Simulation summary

With HSEsol, we obtain for Ba2ScO3F (P4/nmm) (-2.4% [001] uniaxial strain, lateral dimensions fixed) a calculated Eg^dir of 5.242 eV, a strain energy per atom of 4.461 meV atom⁻¹ and an axial stress under uniaxial loading (tensile positive) of -3.881 GPa.
Calculations on Zr2TaSiC4 (P3m1) (+3% biaxial strain parallel to (11-20)) with DFT-PBEsol yield a volume per atom of 15 Å^3/atom.
With DFT-PBEsol, we obtain for Cs2SrSn2Se4 (C2/m) an effective mass of electrons of 0.32 m0.
With DFT-PBEsol, we obtain for aluminum arsenate (P3121) (-0.75% biaxial strain parallel to (0001)) a strain energy per atom of 0.296 meV atom⁻¹ and an average in-plane normal stress (+ tensile, − compressive) of -0.467 GPa.
Calculations on HfNb2TaC4 (Pmmm) with DFT-r2SCAN yield a volume per atom of 11 Å^3/atom.
With rSCAN, we obtain for cubic BaFeO3 (Pm-3m) (P = 3 GPa) a density of states within about 0.2 eV of the Fermi energy of 0.143 states/eV per atom, a DOS spin polarization near EF of 49.96 % and a maximum atom-resolved spin moment of 3.414 Bohr magnetons.
Calculations on In4P3N (R3m) with DFT-r2SCAN yield a density of states within about 0.2 eV of the Fermi energy of 0.045 states/eV per atom.
Calculations on K2HSeI (P21/m) with DFT (LDA) (remark: doubtful: it includes the strain energy of another functional's geometry) yield a heat of formation of -1.1 eV per atom.
Calculations on Ga2Al2Sb3As (Pmm2) with DFT-PBEsol yield a calculated Eg^dir of 0.367 eV.
With DFT-r2SCAN, we obtain for CsPbGaCl6 (P312) a volume per atom of 35 Å^3/atom.
With optB88-vdW, we obtain for YTaN2 (P63/mmc) (remark: without LO-TO splitting) a highest-frequency Γ mode without LO–TO splitting of 640 cm⁻¹.
Calculations on Cr2PtAu5 (I4/mmm) with PET-OMat-S (machine-learned potential) yield a frequency of the lowest Γ-point optical mode (negative values denote imaginary frequencies) of 53.84 cm⁻¹.
Calculations on RuCu2Ag (F-43m) with DFT (LDA) (remark: without LO-TO splitting) yield a highest-frequency Γ mode without LO–TO splitting of 225 cm⁻¹.
With r2SCAN+D3(BJ), we obtain for Sn2PtS3Se3 (P3m1) (uniaxially strained by +2.4% along [0001]) a frequency of the lowest Γ-point optical mode (negative values denote imaginary frequencies) of 17.40 cm⁻¹.
With MACE-MPA-0 (machine-learned potential), we obtain for Al5N3As2 (Cm) (remark: doubtful: it relaxed to a cell whose proportions differ from the given one's by over 8%) an elastic-constant Debye temperature TD of 528.0 K.
Calculations on CdGa4Bi4Se (R3m) with DFT-HSE06 yield a volume per atom of 31 Å^3/atom.
With DFT-PBEsol, we obtain for KS8 (I4/mmm) a volume per atom of 28 Å^3/atom.
Calculations on SnHfS2Se2 (C2) with HISS yield a calculated Eg^dir of 1.738 eV.
With DFT-HSE06, we obtain for Rb2NaAuO (P4/mmm) a calculated bandgap of 1.7 eV.
Calculations on Mo3As (Pm-3n) with DFT (LDA) yield a calculated bandgap of 0.0 eV.
Calculations on Ta3TeS (Cmcm) with r2SCAN+D3(BJ) yield a calculated bandgap of 0.0 eV.
With DFT-HSE06, we obtain for wurtzite indium antimonide (P63mc) a calculated bandgap of 0.3 eV. Experiment gives InSb (cubic, F-43m) a band gap of 0.18 eV (300 K).
Calculations on BaSrPd2P2 (P-3m1) with DFT-PBEsol yield a single-crystal elastic constant C33 of 105.8 GPa, a single-crystal elastic constant C44 of 31.27 GPa, a free-carrier plasma energy averaged over all directions of 4.542 eV, a free-carrier plasma energy in the ab plane of 5.513 eV, a c-axis Drude plasma frequency of 1.053 eV and a (ρλ)_avg over directions of 16.16 10⁻¹⁶ Ω m².
Calculations on AgSnGaF6 (P312) with DFT-r2SCAN (remark: without LO-TO splitting) yield a highest-frequency Γ mode without LO–TO splitting of 512 cm⁻¹.